crystal & space group & case & functional & result & experimental value \\
\hline
SrY4S5 & C2/m & - & r²SCAN & imaginary dielectric function ε$_2$ (interband only) at 3 eV 0.92; imaginary dielectric function ε$_2$ (interband only) at 5 eV 3.4 & - \\
C14H34B18CoOS4 & P1 & - & r2SCAN+rVV10 & B/G 1.79; v$_l$ 3.85 km/s; shear-wave speed c$_s$ 2.18 km/s; average sound speed v$_{avg}$ 2.42 km/s; Debye temperature (Θ$_D$) 342 K; minimum phonon thermal conductivity 1.0 W/mK & - \\
Rb$_2$MnSnO$_4$ & I$\bar{4}$ & 119Sn Mössbauer spectroscopy & r²SCAN & δ(Sn) relative to CaSnO$_3$ or SnO$_2$ 0.63 mm/s; Sn quadrupole splitting -0.40 mm/s; electric field gradient (EFG) V$_{zz}$ at tin nuclei 4.80 ×10²¹ V/m²; EFG asymmetry (Sn) 0.01 & - \\
Ti$_5$Ge & P$\bar{6}$2m & - & r²SCAN & d$_{NN}$(Ti–Ti) 2.70 Å; minimum titanium–germanium bond distance d$_{min}$ 2.77 Å & - \\
Ba$_3$Pt$_2$Bi$_3$ & Cmcm & - & r2SCAN+rVV10 & CIELAB lightness 69; CIELAB red-green coordinate a* -5; CIE b* -3; C* 6 & - \\
Th$_2$SbON & I$\bar{4}$m2 & - & r²SCAN & effective hole mass parallel to the ab plane 0.24 m_e; c-axis hole effective mass 1.4 m_e & - \\
ZrVO$_4$ & Cmmm & - & r2SCAN+U & energy above the hull (EAH) 100 meV per atom; crystallographic density D$_x$ 5.03 g/cc & - \\
Ca$_3$La$_3$Ge$_4$ & Amm2 & - & r²SCAN & CIELAB lightness 75; CIELAB red-green coordinate a* 0.00; CIE b* 0.00; C* 0.00 & - \\
rock-salt yttrium(III) nitride & - & - & GW (G0W0@r2SCAN) & calculated E$_g$ 1.12 eV & band gap 1.5 eV \\
LaYIrO$_6$ & P$\bar{3}$1c & - & r²SCAN & 5d orbital population per Ir atom (occupied states) 6.0; occupied Ir 5d band centre relative to the VBM -5.01 eV; 2p orbital population per O atom (occupied states) 4.8; occupied O 2p band centre relative to the VBM -2.65 eV & - \\
InSn2Bi & Pmmn & - & HSE & calculated band-gap energy (incl. SOC) 0.00 eV & - \\
Fr$_2$PuO$_3$ & Cmc2$_1$ & - & r2SCAN+rVV10 & magnitude of m$_s$(Pu) with SOC 3.05 Bohr magnetons & - \\